Computed values

At the r2SCAN+rVV10 level, CsK$_{2}$PuI$_{6}$ [R3, rhombohedral] shows a cell volume per atom of 49.7 Å3/atom.